ZnCuLa (#44)
functional: PBE+D3(BJ)
ΔHf: -0.24 eV atom⁻¹

ReWS₃Te (#156)
functional: PET-OMat-S (machine-learned potential)
remark: doubtful: it includes the strain energy of another functional's geometry
ΔHf: -0.41 eV atom⁻¹

ZrAl₂SrO₆ (#155)
functional: PBE
ΔHf: -3.00 eV atom⁻¹

TaSiGe₂ (#115)
functional: LDA
remark: doubtful: the cell isn't fully relaxed
ΔHf: 0.70 eV atom⁻¹

Al₈Te₃Se₃S₂ (#6)
functional: PBE+D3
remark: doubtful: it includes the strain energy of another functional's geometry
ΔHf: -0.59 eV atom⁻¹

InSc₂N₃ (#71)
functional: PET-OMat-S (machine-learned potential)
ΔHf: -1.19 eV atom⁻¹

TaSi₂C₃ (#156)
functional: PW91
remark: doubtful: it includes the strain energy of another functional's geometry
ΔHf: -0.10 eV atom⁻¹

MgHgZnTe3 (P3m1)
functional: SevenNet-l3i5 (machine-learned potential)
ΔHf: -0.30 eV atom⁻¹